Simulation summary

Tl2CdGeSe4 (I-42m) by r2SCAN+rVV10 => calculated smallest valence-to-conduction band separation at the same k-point 0.92 eV, calculated E_g (with SOC) 0.69 eV; vs experimental value: band gap 1.71 eV (tetragonal)
monoclinic PbNaRbO₃ (C2/c, #15) by HSE06 hybrid DFT => calculated smallest valence-to-conduction band separation at the same k-point 2.66 eV, calculated E_g (with SOC) 2.68 eV, calculated lowest direct energy gap with spin–orbit effects 2.68 eV
monoclinic Sn₂MnLi₄Se₇ (Cc, #9) by HSE06 hybrid DFT => calculated smallest valence-to-conduction band separation at the same k-point 2.49 eV, calculated E_g (with SOC) 2.42 eV
hexagonal PuClF (P-6m2, #187) by HSE06 hybrid DFT => calculated smallest valence-to-conduction band separation at the same k-point 1.05 eV